Formula; System; Theory; Remark; Bulk energy change from the unstrained monoclinic (P21/c) phase to the parent crystal at the slab's strain [meV per cation]
freestanding (112)-oriented tetragonal HfO2 (P42/nmc) thin film with a thickness of 8 cation layers; Miller indices referred to a 3.6 × 3.6 × 5.2 Å cell, under +3% biaxial strain, clean surfaces; r2SCAN+rVV10; not checked against measurements; 176.0
freestanding (001)-oriented tetragonal Hf0.5Zr0.5O2 (P42/nmc) thin film with a thickness of 6 cation layers; indexed on a 3.6 × 3.6 × 5.2 Å cell, Hf and Zr in alternate planes, at +1.5% biaxial strain, bare, held to its symmetry; one-shot HSE06 on r2SCAN+rVV10 orbitals and geometries; not checked against measurements; 157.1